Computed values

formula, case, theory, remark, result
gaseous InH2(OH2), name: aquadihydridoindium, ωB97X-D3(BJ), -, vibrational zero-point energy 0.942 eV; lowest harmonic vibrational frequency 152 cm^-1; maximum harmonic vibrational wavenumber 3924 cm^-1
gas-phase dissociative ionization e⁻ + YCl3(OMe2) → YCl3⁺ + Me2O + 2 e⁻, -, ωB97M-V//ωB97X-D3(BJ), not checked against measurements, thermodynamic energy threshold E_thr at 0 K 12.03 eV
bare (110)-oriented molybdenum surface, "ordered monolayer of the carboxylic acid C13H23F3O2 (R-COOH → RCOO* + ½ H2, R = 12,12,12-trifluorododecyl), 3.58 molecules per nm², 1 per cell", optB88-vdW on rev-vdW-DF2 geometries, not checked against measurements; noisy by about 0.05 eV, work function of the surface without the monolayer 4.85 eV
the gas-phase reaction SnF4(NH2Me) → SnF4 + MeNH2, -, CCSD(T)//PBE0-D3(BJ), not checked against measurements, bond dissociation enthalpy at 298 K 131.0 kJ/mol
the gas-phase dissociative ionization e⁻ + CuF2 → CuF⁺ + F + 2 e⁻, -, ωB97M-V//ωB97X-D3(BJ), not checked against measurements, thermodynamic energy threshold E_thr at 0 K 14.11 eV
Pbcn HfO2 (111) slab in vacuum (2 cation layers), "indexed on a 4.9 × 5.7 × 5.2 Å cell, bare", r2SCAN+rVV10, the same calculation in HSE06 missed its lab check; the k-mesh can miss a band edge, average bulk-referenced IP of the two surfaces 7.46 eV
isolated neutral Mg–Pb atom pair, "lowest electronic state found, relative to the separate atoms", scalar-relativistic PBE0, "not checked against measurements; lacks spin-orbit coupling, which matters here", E_int at R = 1.6 Å 12.44 eV; E_int at R = 1.8 Å 5.752 eV; E_int at R = 2 Å 2.269 eV; E_int at R = 2.2 Å 0.466 eV; E_int at R = 2.4 Å -0.411 eV; E_int at R = 2.6 Å -0.778 eV
Si substituting for Ti at the coincidence interface of C54 TiSi2(001) with bcc Ta(110), "one antisite atom per 1.18 nm², matched at 6:15 surface cells, rotated by 10.7°, Ta strained by 1.6% and 0.2%, with a the shortest axis and c the longest", r²SCAN, "this method missed its lab check; an idealized interface, with no sites tried inside the Ta; the conductor would break within itself first", "change in work of separation per antisite atom after Rice and Wang, antisite on the Ta fracture surface, negative if embrittling -1.12 eV; change in the work of separation per area (antisite atom on the Ta fracture surface) -0.15 J/m²"
aqueous [Fe(CH4N2O)(H2O)5]³⁺, "octahedral, sextet, ligand bound by 1 carbonyl O; ligand, in any protonation state: urea", B3LYP-D4/C-PCM with 12 explicit outer waters, -, mean bond length from Fe to the ligand's carbonyl O 1.970 Å; average Fe–O distance to the coordinated water molecules 2.046 Å; number of H-bonds donated to outer-shell waters 10; number of hydrogen bonds donated to the solute by outer-shell water molecules 1
H interstitial near where Al2O3 meets the (0001) face of Al0.25Ga0.75N, "4.6 Å into the Al0.25Ga0.75N from interface 1, the Ga face, (0001), of Al0.25Ga0.75N against Al2O3, bonded to 1 N at charge +1, bonded to 1 Al + 2 Ga at charge -1, Fermi level at the VBM of Al0.25Ga0.75N, against H2 molecules", r²SCAN, one site in one model; not checked against measurements, "formation energy, charge state +1 -0.31 eV"
SiO2 glass of ordinary density modelled by the bond-switching method, "reaction Si-O + NH3 → Si-NH2 + H-O of one molecule with one Si-O bond, at one 1.63 Å bond picked for a low transition state, with the attacked Si bonded to 4 O, and the leaving O to 2 Si at an angle of 131° to the bond", PBE0-D3(BJ) on r2SCAN+rVV10 geometries, not checked against measurements; the glass is a bond-switching model, energy of the pre-reaction complex relative to the gas-phase molecule and the bare glass -0.53 eV
interstitial O2 molecule in a-InGaO with In:Ga = 1:2, "at a site beside a void where it rests at charge 0 as a triplet O2 molecule, with O bonded to Ga at 2.26 Å, and O bonded to no metal", r²SCAN, "a learned potential made the glass; not checked against measurements, and a related check on crystals missed; one site in one model", (2−/0) charge transition level below the CBM 0.65 eV; (−/0) charge transition level below the CBM 1.03 eV; (2−/−) charge transition level below the CBM 0.26 eV
gaseous SnF4(NMe3)⁺, "doublet, in loosely held pieces, cation of: tetrafluoro(trimethylamine)tin", ωB97X-D3(BJ), -, Sn partial atomic charge (Hirshfeld) 1.00 e; min. signed Hirshfeld charge on one F atom -0.25 e; max. Hirshfeld charge on one F atom -0.22 e; net Hirshfeld spin population at the Sn site 0.00; unpaired spin population on each fluorine from Hirshfeld analysis 0.00
a free-standing (101) film of 4 cation layers cut from anatase (I41/amd) TiO2, "2×1 cell, with 1 × (O replaced by 2 F) on each face per 39 Å² cell", r2SCAN+rVV10, not checked against measurements; the k-mesh can miss a band edge, "mean electron affinity χ of the two faces, referenced to the bulk conduction band minimum 6.24 eV"
reaction of In(CH3)3 with N2H4 to form In(NH2NH)(CH3)2 and CH4 in the gas phase, -, PW6B95-D3(BJ)//ωB97X-D3(BJ), -, ΔH of reaction at 298 K -46.8 kJ/mol
alpha-PbO2-type polymorph of TiO2 with 3 gallium and 3 tantalum co-substituted for titanium in every 8 formula units, "one quasi-random cell, stress-free, space group P1", HSE06 on r2SCAN+rVV10 geometries, not checked against measurements; the α-PbO2-type cell's phonons weren't tested, calculated bandgap 4.78 eV